According to LDA, Mg<sub>3</sub>Nb<sub>2</sub>O<sub>8</sub> (C2/m) (-4.5% [001] uniaxial strain, lateral dimensions fixed) has a calculated band gap of 4.06 eV.
According to rMS-RPBEl, Cu3AuIn8 (Pm-3m) has a calculated band gap of 0.00 eV.
At the HSE06 level, Al<sub>5</sub>PAs<sub>4</sub> (I-4m2) shows a calculated band gap of 2.12 eV.
At the OFR2 level, Nb<sub>6</sub>InSn (Pm-3) (-1% axial strain in the [001] direction) shows a calculated band gap of 0.00 eV.
According to PBEsol, CaLaRu<sub>4</sub>P<sub>4</sub> (Cmmm) (remark: doubtful: it relaxed to a cell whose proportions differ from the given one's by over 8%) has a calculated band gap of 0.00 eV.
At the PBEsol level, InGaPAs (R3m) (biaxially strained by -4.5% in the (0001) plane) shows a calculated band gap of 0.00 eV.
At the AM05 level, TaCuGe (P63/mmc) (on the lattice of ZrCuGe) shows a calculated band gap of 0.00 eV.
At the GLLB-SC level, MgZn<sub>2</sub>Se<sub>3</sub> (I-4m2) (ε<sub>biax</sub> = -3% in the (001) plane, all other strains zero) shows a calculated band gap of 3.23 eV.
According to r²SCAN, Eu<sub>4</sub>PtPd (C2/m) has a calculated band gap of 0.00 eV.
According to HSEsol, Hf<sub>5</sub>BN<sub>4</sub> (I4/m) (3 GPa) has a calculated band gap of 0.00 eV.
At the GW (G0W0 from PBE) level, zincblende aluminium arsenide (F-43m) (4.5 GPa) shows a calculated band gap of 1.95 eV. As measured, AlAs (F-43m) at ambient pressure has a band gap of 2.17 eV (298 K).
At the CAM-B3LYP level, Na<sub>2</sub>Li<sub>2</sub>SnO<sub>4</sub> (C2/m) (+3% [100] uniaxial strain, lateral dimensions fixed) shows a calculated band gap of 6.74 eV.